{"compound": "amorphous Al2O3 surface at a coverage of 7.2 OH per nm²", "system": "C atom (bonded to 3 H and O) of intact adsorbed Hf(MeCp)2Me(OMe), θ = 0.45 nm⁻²", "method": "PBEsol ΔSCF on r2SCAN+rVV10 geometries", "remark": "not checked against measurements; one small patch, and a learned potential made the glass; the surface is metastable, as it has a lower form; a bond of the surface opens", "core-level C 1s binding-energy shift (relative to C bonded to 3 H and O in gaseous Hf(MeCp)2Me(OMe)) [eV]": -0.38}
{"compound": "α-cristobalite SiO2(101) with 4.9 single silanols per nm²", "system": "C atom (in a molecule with no bond to the surface; bonded to 2 H, N and C; one of 2 alike) of intact adsorbed SiH3(NEt2), coverage 0.61 per nm²", "method": "HSE06 ΔSCF on r2SCAN+rVV10 geometries", "remark": "not checked against measurements", "core-level C 1s binding-energy shift (relative to C bonded to 2 H, N and C in gaseous SiH3(NEt2)) [eV]": -0.23}
{"compound": "adsorbate-free β-Si3N4(0001)", "system": "C atom (in C3H8N; bonded to 3 H and N) of the adsorbed product of the step Hf(NEtMe)4 → Hf(NEtMe)3* + NEtMe*, θ = 0.67 nm⁻²", "method": "PBEsol ΔSCF on r2SCAN+rVV10 geometries", "remark": "not checked against measurements; the surface is metastable, as it has a lower form; the product may have lower forms", "core-level C 1s binding-energy shift (relative to C bonded to 3 H and N in gaseous Hf(NEtMe)4, a mean over 4 such atoms) [eV]": -0.35}
{"compound": "fluorinated m-HfO2(-111) at a coverage of 18.3 F atoms nm⁻²", "system": "C atom (bonded to 2 H, N and C; C-N 1.46 Å, C-C 1.53 Å; one of 3 alike) of intact adsorbed Hf(NEtMe)4, θ = 0.76 nm⁻²", "method": "PBEsol ΔSCF on r2SCAN+rVV10 geometries", "remark": "not checked against measurements; the surface is metastable, as it has a lower form; a bond of the surface opens", "core-level C 1s binding-energy shift (relative to C bonded to 2 H, N and C in gaseous Hf(NEtMe)4) [eV]": 0.80}
{"compound": "ZrO2(-111) (monoclinic, clean surface)", "system": "C atom (in C5H7O2; bonded to O and 2 C; one of 2 alike) of reacted acetylacetone (enol) (split into C5H7O2 (on Zr) and H (on O)), θ = 0.75 nm⁻²", "method": "HSE06 ΔSCF on r2SCAN+rVV10 geometries", "remark": "not checked against measurements; other products may be lower", "core-level C 1s binding-energy shift (relative to C bonded to O and 2 C in gaseous Hacac, C-O 1.25 Å, C-C 1.43 to 1.50 Å) [eV]": -0.70}
{"compound": "Mo(110) surface with a 1/2 ML (2×1) oxygen overlayer in threefold sites", "system": "C atom (in C2H6In; bonded to 3 H and In; one of 2 alike) of the adsorbed product of the step InMe3 → InMe2* + Me*, θ = 0.89 nm⁻²", "method": "PBEsol ΔSCF on r2SCAN+rVV10 geometries", "remark": "not checked against measurements; the product may have lower forms", "core-level C 1s binding-energy shift (relative to C bonded to 3 H and In in gaseous InMe3, after adding the adsorbate-free surface's work function) [eV]": -0.16}
{"compound": "Ru(0001) surface with a 1/4 ML p(2×2) oxygen adlayer in hcp hollow sites", "system": "C atom (bonded to 3 H and N; one of 8 alike) of intact adsorbed Zr(NMe2)4, θ = 0.99 nm⁻²", "method": "PBEsol ΔSCF on r2SCAN+rVV10 geometries", "remark": "not checked against measurements", "core-level C 1s binding-energy shift (relative to C bonded to 3 H and N in gaseous Zr(NMe2)4, a mean over 8 such atoms, after adding the adsorbate-free surface's work function) [eV]": -0.96}